DFT results

According to scalar-relativistic ωB97M-V, an isolated pair of neutral Ta and Bi atoms (lowest electronic state found, relative to the separate atoms) (remark: not checked against measurements; lacks spin-orbit coupling, which matters here) has a V(r = 1.2 Å) of 150.9 eV, a V(r = 1.3 Å) of 100.5 eV, a V(r = 1.4 Å) of 66.83 eV, a V(r = 1.5 Å) of 44.52 eV, a V(r = 1.6 Å) of 29.60 eV and a V(r = 1.8 Å) of 12.00 eV.
At the optB88-vdW//r2SCAN+rVV10 level, the reaction O-H* + SiMe3(NEt2) → O-SiMe3* + HNEt2 (SiMe3(NEt2) = (diethylamino)trimethylsilane) on amorphous HfO₂ with 6.7×10¹⁴ OH/cm² (1.19 nm² cell) (remark: not checked against measurements; one patch of a glass that a learned potential made) shows an energy of the adsorbed products relative to the separated reactants of -1.49 eV, a reaction energy including product desorption, relative to the separated reactants of -0.76 eV, a ΔEr for non-interacting reactants going to non-interacting products, with the surface annealed of -0.85 eV and a byproduct desorption energy, E_des of 0.73 eV.
According to ωB97M(2) with measured sublimation enthalpies and rev-vdW-DF2's formation energy of the solid, the reaction 3 Rh(CH2CHCH2)3(g) + 4 SiH4(g) → Rh3Si4(s) + 9 CH3CHCH2(g) + 7/2 H2(g) (remark: the same calculation in ωB97M-V missed its lab check) has a ΔH(298 K) of reaction of -10.86 eV.
According to r2SCAN on r2SCAN+rVV10 geometries, a C atom (bonded to 3 H and N; one of 6 alike) of intact adsorbed HfCp(NMe2)3 on bare TiN(100) (coverage 0.86 per nm²) has a Bader atomic charge q(C) in the electronic ground state of 0.35 e and a difference between the highest and lowest initial-state C 1s shifts of like atoms of 0.25 eV.